Computed values

With r²SCAN ΔSCF on r²SCAN+rVV10 geometries, we obtain for a surface Zn atom (bonded to 2 F and O, and to Cl of the adsorbate; 1.3 Å below the adsorbate-free surface's top heavy atom) beside reacted BCl3 (split into BCl2 (on O) and Cl (on Zn)) on fluorinated ZnO(10-10) (wurtzite) with F at 11.9 per nm² (θ = 0.75 nm⁻²) (remark: its lab check passed, but had no case like this; the surface is metastable, as it has a lower form; other products may be lower) a ΔBE(Zn 2p3/2) vs. the substrate peak of 0.70 eV, a Zn 2p3/2 initial-state shift vs. the substrate line of -0.09 eV and a final-state relaxation term in BE(Zn 2p3/2) − BE(substrate Zn 2p3/2) of 0.79 eV. With r²SCAN on r²SCAN+rVV10 geometries, we obtain for an O atom (bonded to 3 Ta of the surface) of reacted CO2 (split into CO (on Ta) and O (on Ta)) on adsorbate-free Ta (110) facet (θ = 0.81 nm⁻²) (remark: other products may be lower) a ground-state Bader charge of O of -1.24 e, a q_Bader(O) with the core hole (hole charge included) of -0.81 e and a Bader electrons gained by the adsorbate upon core-hole creation (overestimates the charge transfer) of 0.56. Calculations on the aqueous oxidation of the Si-Ge bond of Si(OH)2-Ge on an edge of a ten-atom cage cut from silicon and capped with H, as on a (100) face, with Si elsewhere (a cluster model of SiGe) by HO2⁻ (extra explicit H2O: 3, etchant: 1 mol/L, reaction type: multistep oxidation) with ωB97M-V/C-PCM//B3LYP-D4 (remark: this method missed its lab check; ωB97M-V's barriers for Ge and SiGe are far above those from measured etch rates) yield a largest free energy barrier at 25 °C measured from the reactants or any preceding minimum of 34.8 kJ/mol and a log10 of the reaction rate per bond in 1/s from the Eyring equation at 25 °C with 1 M etchant of 6.7. With transition-state theory on rev-vdW-DF2//r²SCAN+rVV10, we obtain for the etch step (*Ge)(*Si)(*SiH)GeH + HF(g) → (*Si)(*SiH)GeHF + *GeH (HF breaking the Ge-Ge back bond) on Si0.5Ge0.5(100)-(2×1), with one H on each dimer atom (at the Ge that starts bonded to H at 1.54, Si at 2.40, Si at 2.46 and Ge at 2.44 Å, whose 2.44 Å bond breaks, 1.22 nm² cell) (remark: r2SCAN+rVV10 missed its lab check on barriers; one random arrangement of the alloy) a decadic logarithm of the barrier-crossing frequency per vacant site in s⁻¹ from the gas at 1 Torr and 25 °C of -20.0, a decadic logarithm of the barrier-crossing frequency per vacant site in s⁻¹ from the gas at 1 Torr and 250 °C of -10.0, a decadic logarithm of the barrier-crossing frequency per vacant site in s⁻¹ from the gas at 1 Torr and 600 °C of -4.7, a decadic logarithm of the barrier-crossing rate constant in s⁻¹ from the adsorbed state at 25 °C of -14.0 and a decadic logarithm of the barrier-crossing rate constant in s⁻¹ from the adsorbed state at 250 °C of -2.9. Calculations on the gas-phase abstraction Ru(acac)3 + OH → Ru(CH3C(O)CHC(CH2)O)(acac)2 + H2O (acac: acetylacetonate) with ωB97M-V//ωB97X-D3(BJ) yield a κ_Eckart (highest TS, 100 °C) of 1, a κ_Eckart (highest TS, 200 °C) of 1, a κ_Eckart (highest TS, 300 °C) of 1 and a κ_Eckart (highest TS, 400 °C) of 1. Calculations on substitutional Ru on the Al site in α-Al2O3 (charge +2, spin 3/2, about C3 symmetry, nucleus: Al with 6 O at 1.84 to 1.96 Å, 3.33 Å from the atom with the most spin, mean of 3 alike) with DD-PBE0 on HSE06 geometries (remark: the isotropic part lacks core polarization) yield a ²⁷Al isotropic hyperfine coupling constant of 1.56 MHz and a b(²⁷Al) = (A_∥ − A_iso)/2 of 0.81 MHz. Calculations on hexagonal Mo1 S2 (space group P6_3/mmc, no. 194) (2H polytype, pure shear stress on the (0001) plane in the [1-100] direction) with r²SCAN+rVV10 (remark: this method missed its lab check) yield a theoretical shear strength at the first true-stress peak of 0.57 GPa and a τ_ideal/G of 0.037. With DFT (r2SCAN), we obtain for an extra Mn atom in organosilicate glass (SiCOH) with CH2 as a quarter of its bridges (charge +1, mean over cells) (remark: the glass is a bond-switching model; an electronic state is unsure) a Bader charge of Mn at the migration saddle point of 0.93 e, a total magnetic moment at the transition state of migration of 5.3 Bohr magnetons, a nearest-neighbor distance of Mn at the transition state of migration of 2.18 Å and a deformation energy of the glass at the diffusion transition state of 0.54 eV. Calculations on a Sb atom (in HIOSb; bonded to O and I, and to O of the surface) of the adsorbed product of the step O-SbI2* + H2O → O-SbI(OH)* + HI (earlier: SbI3 binds at O-H and loses I as HI) on α-cristobalite SiO2(101) surface with 4.9 single silanol groups per nm² (θ = 0.61 nm⁻²) with r²SCAN on r²SCAN+rVV10 geometries (remark: the product may have lower forms; less sure, as electrons probably drifted into a level that the hole pulls down) yield a q_Bader(Sb) with the core hole (hole charge included) of 1.96 e and a Bader electrons gained by the adsorbate upon core-hole creation (overestimates the charge transfer) of 0.23. Calculations on a Pca2_1 Hf0.5Zr0.5O2 (100) slab in vacuum (6 cation layers) (polar axis c, Hf and Zr in alternate planes, 1×2 cell, bare, doped with 1 N for O and 1 F for O per 51 Å² cell, dopants in the second cation layer at the face with the lower vacuum level before doping) with LDA on r²SCAN+rVV10 geometries (remark: the same calculation in r2SCAN+rVV10 missed its lab check; the doped film is only metastable; the doped film is only metastable with the dopants in the middle) yield an energy change on dopant segregation from the middle of the slab (negative if energetically preferred) of -0.107 eV per N. Calculations on Ge-doped wurtzite ZnO with Ge on 2.08% of cation sites and charge-compensating vacancies on 2.08% of cation sites (no applied stress, one SQS realization with cell contents Zn46GeO48, uniformly poled (one domain)) with DFT (r2SCAN) (remark: not checked against measurements) yield a stiffness tensor element c11 of 195 GPa, a stiffness tensor element c12 of 117 GPa, a stiffness tensor element c13 of 103 GPa, a stiffness tensor element c33 of 206 GPa and a stiffness tensor element c44 of 37 GPa. Calculations on an O atom (bonded to 4 Zn; 3.63 Å from the defect) at an O vacancy (charge 0; the missing O was bonded to 4 Zn; nearest metals Zn at 1.7 Å, Zn at 1.8 Å, Zn at 1.9 Å, Zn at 2.1 Å and Zn at 3.2 Å) in a-InZnO (In:Zn = 1:5) with DFT (r2SCAN) (remark: not checked against measurements; a learned potential made the glass; it may ionize in a larger cell; with the core hole its sign may differ) yield an initial-state contribution to the O 1s binding energy shift from the average over O atoms in the defect-free film of -0.03 eV and an initial-state O 1s core-level shift (CLS) from the same atom's binding energy in the pristine structure of -0.04 eV.